Calculated properties

GaN(0001) with 7.6 × 10¹⁴ HF/cm² adsorbed on an initial termination of 75% Ga–OH and 25% Ga–H<sub>2</sub>O, simulation cell with a 1.05 nm² cross-section parallel to the surface by r2SCAN+rVV10 (remark: a rebuilt layer, which a real surface needn't reach; the polar slab has an unscreened field; the starting surface has a lower form) -> mean Bader charge on the unmodified surface, lifted O bonded to 1 added H -1.26 e, mean Bader charge after the modification, lifted surface O bonded to 1 H of the added atoms -1.22 e
In<sub>2</sub>O<sub>3</sub>(111) (bixbyite phase, fluorinated, 3.4 μ-F/nm²) + 4.5 adsorbed HF/nm², simulation cell with a 1.78 nm² cross-section parallel to the surface by r2SCAN+rVV10 (remark: a rebuilt layer, which a real surface needn't reach) -> mean Bader charge on the unmodified surface, lifted O bonded to 2 added H -1.26 e, mean Bader charge after the modification, lifted surface O bonded to 2 H of the added atoms -1.22 e, average length of the intact O–In back bonds before surface modification (lifted surface O bonded to 2 added H) 2.159 Å, average post-modification O–In bond distance over the unbroken backbonds of lifted surface O coordinated to 2 added H 2.219 Å
O/RuAl(110) with 12.0 O atoms nm⁻² adsorbed on the originally clean surface, simulation cell with a 1.00 nm² cross-section parallel to the surface by r2SCAN+rVV10 (remark: a rebuilt layer, which a real surface needn't reach; r2SCAN+rVV10's magnetism here may be an artefact; this coverage is unstable against its neighbours, or a lower structure was missed) -> mean Bader charge on the unmodified surface, lifted Al bonded to 3 added O 1.72 e, mean Bader charge after the modification, lifted surface Al bonded to 3 O of the added atoms 2.48 e, average length of the intact Al–Ru back bonds before surface modification (lifted surface Al bonded to 3 added O) 2.578 Å, average post-modification Al–Ru bond distance over the unbroken backbonds of lifted surface Al coordinated to 3 added O 2.618 Å
restructured clean m-HfO<sub>2</sub>(001) after adsorption of 5.7 HF molecules per nm², simulation cell with a 1.05 nm² cross-section parallel to the surface by r2SCAN+rVV10 (remark: a rebuilt layer, which a real surface needn't reach) -> mean Bader charge before modification of surface O bonded to 1 H of the added atoms -1.27 e, q_O from Bader analysis, averaged over surface O with 1 bonded added H, after modification -1.29 e, average backbond length to Hf before the modification for surface O bound to 1 of the added H (intact backbonds only) 1.955 Å, mean interatomic distance along intact O–Hf back bonds in the modified surface, for surface O binding 1 added H 2.118 Å